Q: What does r2SCAN give for the MgCd₂Zn₂Se₅ (11-20) surface in R3m, No. 160 (8.3 Å film)?
A: The surface energy is 0.4 J/m².

Task: estimate the r2SCAN result for the Ta₂Ti₃C₅ (010) surface in Immm, No. 71 (4.4 Å film).
Answer: work function 3.4 eV

Q: What does BEEF-vdW give for a neutral arsenic vacancy in Sc₂AsSe in P4/mmm, No. 123 (32-atom cell, from the pure elements) (remark: doubtful: it includes the strain energy of another functional's geometry)?
A: The formation energy is 3.2 eV.

Q: What does r2SCAN give for the (11-20) surface of Ca4La in R-3m (3.8 Å film)?
A: The mean distance to the nearest neighbour is 3.791 Å, the distance between the film's outermost nuclei is 1.985 Å and the shortest distance between two atoms is 3.591 Å.

Q: What does OFR2 give for HfTi₇Zn₄N₄ in Aem2, No. 39 (far pair)?
A: The density of states within about 0.4 eV of the Fermi level is 0.505 states/eV per atom.

Q: What does r2SCAN+rVV10 give for Br substituting for Se (next to 1 Cu and 2 Sc) in BaScCuSe3 in P21/m (1 in 12) (remark: doubtful)?
A: The net spin moment of the cell is 0.185 μB and the largest spin moment on one atom is 0.045 μB.

Q: What does HISS give for Hf3Co4Ge4 in Immm?
A: The density of states within about 0.4 eV of the Fermi level is 0.322 states/eV per atom.

Q: What does r2SCAN give for the TaIr₅ (100) surface in Cmmm, No. 65 (5.8 Å film)?
A: The mean distance to the nearest neighbour is 2.661 Å, the distance between the film's outermost nuclei is 3.855 Å and the shortest distance between two atoms is 2.645 Å.

Q: What does optB86b-vdW give for monoclinic double perovskite MgLa₂HfO₆?
A: The calculated widest gap near the Fermi level is 4.462 eV and the calculated gap between filled and empty levels is 4.462 eV.

Q: What does r2SCAN give for phosphorus substituting for nitrogen (site 6 of 6) in YTa₃N₆ in P2₁/m, No. 11 (1 in 24)?
A: The calculated widest gap near the Fermi level is 0.594 eV and the calculated gap between filled and empty levels is 0.594 eV.

Task: estimate the PBEsol result for YAgAl₄Ge₂ in R-3m, No. 166.
Answer: volume 20 Å³ per atom

Task: estimate the r2SCAN+D3(BJ) result for a neutral native oxygen interstitial in RbPtO₆I in P312, No. 149 (27-atom cell).
Answer: calculated widest gap near the Fermi level 2.185 eV and calculated gap between filled and empty levels 2.185 eV

Task: estimate the AM05 result for the Hf₄GeC₂Bi (11-20) surface in P-6m2, No. 187 (6.7 Å film).
Answer: density of states within about 0.2 eV of the Fermi level 0.477 states/eV per atom

Q: What does r2SCAN give for bismuth substituting for calcium in K2NiF4-type C2S (1 in 18)?
A: The lattice constant a is 3.580 Å, the lattice constant c is 11.70 Å, the mean distance from the doped site to its 9 nearest neighbours is 2.607 Å and the change in volume per atom is 1.284 %.

Q: What does HSE06 give for a neutral gallium vacancy (next to 7 Ga, 6 Ni and 1 Sc) in ScNi₅Ga₇ in C2, No. 5 (26-atom cell, from the pure elements) (remark: doubtful: it includes the strain energy of another functional's geometry)?
A: The formation energy is 1.1 eV.

Task: estimate the r2SCAN+SOC result for Pt₃Ag in I4/mmm, No. 139.
Answer: density of states within about 0.4 eV of the Fermi level 0.981 states/eV per atom

Q: What does PBEsol give for the KScSe₂ (11-20) surface in R-3m, No. 166 (5.9 Å film)?
A: The surface energy is 0.6 J/m².

Q: What does HISS give for a neutral Mn-on-Ga antisite in Mn4ZnGaC2 in P-6m2 (32-atom cell)?
A: The density of states within about 0.4 eV of the Fermi level is 0.272 states/eV per atom, the spin polarisation near the Fermi level is -9.38 %, the net spin moment of the cell is 50.99 μB and the largest spin moment on one atom is 4.192 μB.

Task: estimate the PBEsol result for neutral antisite lanthanum on the copper sublattice in LaY₂Cu₂Al₇ in C2/m, No. 12 (36-atom cell).
Answer: density of states within about 0.4 eV of the Fermi level 0.440 states/eV per atom

Task: estimate the HSE06 result for the (0001) surface of ScPt2Zn2Ga2 in R-3m (13.8 Å film).
Answer: work function 3.8 eV

Q: What does PBEsol give for a neutral hydrogen interstitial in RbBeF₃ in P2₁2₁2₁, No. 19 (40-atom cell)?
A: The net spin moment of the cell is 1 μB.

Q: What does HSE06 give for the TiTaZnC (11-20) surface in R3m, No. 160 (6.1 Å film)?
A: The calculated band gap is 0.0 eV.

Task: estimate the PET-OMat-S (machine-learned potential) result for BaNi₃ in P6₃/mmc, No. 194.
Answer: bulk modulus 67 GPa

Q: What does r2SCAN give for a neutral phosphorus vacancy in Cr₆AlP in Pm-3, No. 200 (32-atom cell, from the pure elements)?
A: The formation energy is 4.6 eV.